Computed values

Compound; System; Theory; Remark; Layer-projected weight of the valence band maximum (VBM) on layer 1 from the bottom [%]; Layer-projected weight of the valence band maximum (VBM) on layer 2 from the bottom [%]; Layer-projected weight of the conduction band minimum (CBM) on layer 1 from the bottom [%]; Layer-projected weight of the conduction band minimum (CBM) on layer 2 from the bottom [%]
bilayer of BiTeI (Te-Bi-I from the bottom) on BiTeI (I-Bi-Te from the bottom) in AcB AcB stacking; site letters run upward through the stack, cations lowercase and anions uppercase; HSE06 on r2SCAN+rVV10 geometries; not checked against measurements; 50; 50; 50; 50